DFT results

Q: What does r2SCAN+rVV10 give for CoTe3 (P21/c)?
A: The average volume per atom is 24 Å3/atom.

Task: estimate the r²SCAN result for Cu3AuO4 (P-6m2).
Answer: net magnetic moment μ 0.4 μ_B/atom

Task: estimate the r2SCAN+rVV10 result for the (11-20) surface of Ba3As2S6 (R3c) (against: CdTe).
Answer: ionization potential (semilocal DFT) 4.97 eV and EA (semi-local DFT) 2.58 eV

Q: What does HSE give for BaSr(TeO3)2 (P21)?
A: The theoretical direct band gap is 5.08 eV.

Q: What does HSE give for Na3BiO4 (P2/c)?
A: The net magnetic moment μ is 0.0 μ_B/atom.

Q: What does r2SCAN+rVV10 give for Cs2S (I4/mcm)?
A: The modulus of rigidity is 8 GPa and the Young's modulus of elasticity is 20 GPa.

Task: estimate the r2SCAN+U result for Mg21V2O24 (P2/m).
Answer: maximum on-site magnetic moment 1.53 μ_B, spontaneous magnetization 0.00 T and energy change from FM to the most stable non-FM ordering -38 meV per magnetic atom

Task: estimate the the study of a defect (r2SCAN+rVV10, against HSE06's band edges, with one trapped carrier's self-interaction removed) result for H(i) in B1 MgSe.
Answer: E_f(defect) at EF = (EV + EC)/2 for the most favorable chemical potentials 2.04 eV

Task: estimate the RPA, on RPBE's structures result for TiRh3Al2(001) surface (Cmmm) (sites: 2).
Answer: CO adsorption energy (RPA) -0.63 eV

Task: estimate the r2SCAN+U result for CaY6Mn5O18 (P1).
Answer: maximum on-site magnetic moment 3.38 μ_B, spontaneous magnetization 0.64 T and energy change from FM to the most stable non-FM ordering 5 meV per magnetic atom

Q: What does r²SCAN give for BiNb3O9 (P21) (NM calculation)?
A: The theoretical density is 6.17 g/cm3 and the cohesion energy is 6.24 eV/atom.

Task: estimate the r²SCAN result for K3GaV2O8 (C2).
Answer: average volume per atom 16 Å3/atom